{"compound": "AlBN₂", "space_group": "R3m", "system": "uniaxially strained by +1.6% along [0001]", "method": "CHGNet 0.3.0 (machine-learned potential)", "energy relative to the unstrained cell [meV/atom]": 2.550, "uniaxial stress, positive in tension [GPa]": 6.521}
{"compound": "K₂TlInCl₈", "space_group": "I4̄", "system": "at 3 GPa", "method": "PBEsol", "volume [Å³/atom]": 26}
{"compound": "MoRu₂Al", "space_group": "P4/mmm", "method": "r2SCAN+rVV10", "calculated band gap [eV]": 0.0}
{"compound": "Mg₃Y", "space_group": "I4/mmm", "method": "optPBE-vdW", "volume [Å³/atom]": 25}
{"compound": "CsBaSb", "space_group": "P4/nmm", "method": "PBEsol on HSE06 bands with spin–orbit coupling", "electron mobility at 300 K (mean over directions) [cm²/(V s)]": 132.6, "electron mobility at 300 K (in the basal plane) [cm²/(V s)]": 136.6, "electron mobility at 300 K (along c) [cm²/(V s)]": 124.5}
{"compound": "CdSiPSb", "space_group": "I212121", "method": "MACE-MPA-0 (machine-learned potential)", "lowest optical phonon at the zone centre (negative if imaginary) [cm⁻¹]": 41.87}
{"compound": "LuAuO₂", "space_group": "P6₃/mmc", "method": "LDA", "calculated band gap [eV]": 2.4}
{"compound": "ordered ZnSn₀.₇₅Ge₀.₂₅N₂", "space_group": "P1", "method": "DD-RSH-CAM", "calculated band gap [eV]": 2.1}
{"compound": "NaAg₃ZrSe₄", "space_group": "P4̄3m", "system": "(111) biaxial strain, ε = -2%", "method": "r2SCAN", "calculated smallest direct gap [eV]": 1.969}
{"compound": "SrZnSi", "space_group": "I41md", "method": "HSE06", "calculated band gap [eV]": 0.0}
{"compound": "ZrPt₂S₃Se₃", "space_group": "P3m1", "method": "r2SCAN+D3(BJ)", "remark": "without LO-TO splitting", "top optical phonon [cm-1]": 330}
{"compound": "NaLiCoSnO₄", "space_group": "P2/m", "method": "r2SCAN", "highest zone-centre vibration of the computed cell [cm⁻¹]": 553.8, "largest spin moment on one atom [μB]": 2.619}